Simulation summary

At the r2SCAN+rVV10 level, AlBa2SbTe2 (#62) shows a shear modulus of 20 GPa and a modulus of elasticity of 50 GPa.

According to r2SCAN, MgTi3Ta2C6 (C2/m) has a shear modulus of 191 GPa and a modulus of elasticity of 459 GPa.